Calculated properties

Compound	Method	Remark	E_ads at the step foot (vs. free atom, negative = bound) [eV]
single Rh adatom at an A-type step on Rh(111) with 50% Ni in the edge row, at every other site	r2SCAN+rVV10	this method missed its lab check on metal adatoms; the slab's magnetism may be an artefact; the added element's arrangement is assumed	-5.402
Mo self-adatom at a close-packed step on Mo(110), Si impurities filling alternate edge positions	PBEsol	the same calculation in r2SCAN+rVV10 missed its lab check on metal adatoms; the adatom is metastable, as it's lower once it enters or rearranges the surface; the added element's arrangement is assumed	-6.332
single Cu adatom at an A-type step on Cu(111) with 50% Ti in the edge row, at every other site	r2SCAN+rVV10	this method missed its lab check on metal adatoms; the added element's arrangement is assumed	-3.872
a single Ru adatom at a B step (with a triangular microfacet), with Bi in every third site of its edge, of Ru(0001)	PBEsol	the same calculation in r2SCAN+rVV10 missed its lab check on metal adatoms; the adatom is metastable, as it's lower once it enters or rearranges the surface; functionals disagree on its spin; the added element's arrangement is assumed	-6.825
single Ir adatom at a B-type step on Ir(111) with Cu in every other edge site	RPBE	the same calculation in r2SCAN+rVV10 missed its lab check on metal adatoms; the adatom is metastable, as it's lower once it enters or rearranges the surface; the added element's arrangement is assumed	-5.549
single Os adatom at an A-type step on Os(0001)	r2SCAN+rVV10	this method missed its lab check on metal adatoms	-8.224
one Ru adatom at the A step of Ni(111), the step with a square microfacet	r2SCAN+rVV10	this method missed its lab check on metal adatoms	-5.691
a single Al adatom at a B step (with a triangular microfacet) of Co(0001)	RPBE	the same calculation in r2SCAN+rVV10 missed its lab check on metal adatoms	-3.810